DFT (LDA) run on YSbOS2 (P4/nmm) (remark: doubtful: it includes the strain energy of another functional's geometry) finished: enthalpy of formation = -1.91 eV/atom
SOGGA run on Cu4HfSc (P4/mmm) finished: enthalpy of formation = -0.19 eV/atom
r2SCAN+SOC run on TlPSSe2 (Immm) finished: enthalpy of formation = -0.29 eV/atom
DFT-r2SCAN run on Na2PRb (Fm-3m) finished: enthalpy of formation = -0.36 eV/atom
SevenNet-0 (machine-learned potential) run on C4Si2TaW (P3m1) finished: enthalpy of formation = -0.02 eV/atom
OFR2 run on AgAlZr2 (P4/mmm) finished: enthalpy of formation = -0.29 eV/atom
optB86b-vdW run on Ag2CdS2Se2Si (Fmm2) (remark: doubtful: it includes the strain energy of another functional's geometry) finished: enthalpy of formation = -0.40 eV/atom
PET-OMat-S (machine-learned potential) run on ordered AlP0.5As0.25Sb0.25 (I-4) finished: enthalpy of formation = -0.44 eV/atom
DFT-PBEsol run on Na3SbSe4 (sodium tetraselenoantimonate) (I-42m) finished: enthalpy of formation = -0.63 eV/atom
DFT-PBEsol run on Sr4Cu2N (I4/mmm) finished: enthalpy of formation = -0.13 eV/atom
DFT-r2SCAN run on AlCaInO4 (P21/m) finished: enthalpy of formation = -2.72 eV/atom
SOGGA11 run on GaHf4N2Zn (P-6m2) finished: enthalpy of formation = -1.12 eV/atom
DFT-r2SCAN run on Al2CNSc4 (P-3m1) finished: enthalpy of formation = -0.91 eV/atom
PET-MAD-S 1.6 (machine-learned potential) run on Cu2HgS3SeSi (Cm) finished: enthalpy of formation = -0.47 eV/atom
r2SCAN+D3(BJ) run on SrZn2Ge2 (P-3m1) (remark: doubtful: it includes the strain energy of another functional's geometry) finished: enthalpy of formation = -0.24 eV/atom
optB86b-vdW run on Nb8Sn (Fmmm) (remark: doubtful: it includes the strain energy of another functional's geometry) finished: enthalpy of formation = -0.04 eV/atom